DFT results

RPBE run on PtFe (#221) (remark: not the ground state) finished: density of states N(E) averaged over approximately E_F ± 0.2 eV = 1.359 states/eV per atom, average Fermi velocity = 3.056 10⁵ m/s, degree of spin polarisation around E_F = -79.69 %, maximum local spin moment = 3.054 Bohr magnetons; vs measured: PtFe (CuAuI type, P4/mmm): ordered moment = 2.8 μB (for Fe, 300 K, atomically ordered)
RPBE run on TaNbN (#156), uniaxial [0001] strain of +1%, laterally clamped finished: density of states N(E) averaged over approximately E_F ± 0.2 eV = 0.389 states/eV per atom, average Fermi velocity = 6.313 10⁵ m/s
PBE run on MnFeCo2Ni4 (#12), uniaxial [001] strain of -3.6%, laterally clamped finished: density of states N(E) averaged over approximately E_F ± 0.2 eV = 1.012 states/eV per atom, degree of spin polarisation around E_F = -2.70 %, maximum local spin moment = 2.735 Bohr magnetons
PBE run on YLu2AlN4 (R3m), on the lattice of YSc2AlN4 finished: density of states N(E) averaged over approximately E_F ± 0.2 eV = 0.015 states/eV per atom
LDA run on Ni4Si3Ge (#6), biaxially strained by -3.6% in the (010) plane, cell otherwise fixed finished: density of states N(E) averaged over approximately E_F ± 0.2 eV = 0.229 states/eV per atom
LAK run on Ge5Si2C3 (Cm), at 12 GPa finished: density of states N(E) averaged over approximately E_F ± 0.2 eV = 0.206 states/eV per atom
TPSS run on LiNbS3 (#167), P = 16 GPa finished: density of states N(E) averaged over approximately E_F ± 0.2 eV = 0.102 states/eV per atom
PW91 run on SnHgSeTe (#160) finished: density of states N(E) averaged over approximately E_F ± 0.2 eV = 0.431 states/eV per atom, average Fermi velocity = 6.800 10⁵ m/s
PBEsol run on ReMoO6 (#99), in the WMoO6 lattice finished: density of states N(E) averaged over approximately E_F ± 0.2 eV = 0.196 states/eV per atom, arithmetic mean of the Voigt and Reuss shear moduli = 79.99 GPa, VRH Young's modulus = 197.8 GPa, elastic stiffness constant C11 = 332.7 GPa, elastic stiffness constant C12 = 198.1 GPa, elastic stiffness constant C13 = 80.13 GPa
r2SCAN+rVV10 run on Co2As (#129) finished: density of states N(E) averaged over approximately E_F ± 0.2 eV = 0.639 states/eV per atom, degree of spin polarisation around E_F = -45.44 %, maximum local spin moment = 1.541 Bohr magnetons
vdW-DF-cx run on FeCoPdRh (#47) finished: density of states N(E) averaged over approximately E_F ± 0.2 eV = 1.070 states/eV per atom, average Fermi velocity = 3.096 10⁵ m/s, degree of spin polarisation around E_F = -24.55 %, maximum local spin moment = 2.878 Bohr magnetons
PBE run on PtNi3Zn4 (#146), in the PtNi3Al4 lattice finished: density of states N(E) averaged over approximately E_F ± 0.2 eV = 0.523 states/eV per atom
PBEsol run on L12-ordered Fe3Au finished: density of states N(E) averaged over approximately E_F ± 0.2 eV = 0.958 states/eV per atom, degree of spin polarisation around E_F = -69.74 %, maximum local spin moment = 2.627 Bohr magnetons
r²SCAN run on CoNiAl2 (#10) finished: density of states N(E) averaged over approximately E_F ± 0.2 eV = 0.487 states/eV per atom, average Fermi velocity = 4.477 10⁵ m/s, degree of spin polarisation around E_F = -35.93 %, maximum local spin moment = 1.103 Bohr magnetons
PBE run on hcp Ag, +1% axial strain in the [0001] direction finished: density of states N(E) averaged over approximately E_F ± 0.2 eV = 0.294 states/eV per atom, strain energy = 0.639 meV atom⁻¹, uniaxial stress (tension positive) = 1.113 GPa
PBE run on PrNi2Sb2 (#139) (remark: not the ground state; doubtful) finished: density of states N(E) averaged over approximately E_F ± 0.2 eV = 1.917 states/eV per atom, degree of spin polarisation around E_F = 75.87 %, maximum local spin moment = 2.226 Bohr magnetons